Calculated properties

N2 S2 Sn1 (C2/m, no. 12)
functional: r2SCAN+rVV10
shear modulus: 13.0 GPa
Young's modulus (Y): 32.0 GPa
Poisson's ratio ν: 0.23
mass per unit volume: 3.18 g/cm^3
hydrostatic bulk modulus: 11.9 GPa
universal elastic anisotropy (A_U): 9.1

Ag1 Mg1 Pt2 (P4/mmm, no. 123)
functional: r2SCAN
shear modulus: 63.5 GPa
Young's modulus (Y): 168 GPa
Poisson's ratio ν: 0.33
mass per unit volume: 13.7 g/cm^3
hydrostatic bulk modulus: 160 GPa
universal elastic anisotropy (A_U): 0.72

Hf1 Ni2 Zr1 (Amm2, no. 38)
functional: r2SCAN
shear modulus: 40.3 GPa
Young's modulus (Y): 111 GPa
Poisson's ratio ν: 0.38
mass per unit volume: 9.89 g/cm^3
hydrostatic bulk modulus: 154 GPa
universal elastic anisotropy (A_U): 6.1

TaVAl (Imma)
functional: r2SCAN
shear modulus: 109 GPa
Young's modulus (Y): 270 GPa
Poisson's ratio ν: 0.24
mass per unit volume: 9.29 g/cm^3
hydrostatic bulk modulus: 170 GPa
universal elastic anisotropy (A_U): 0.21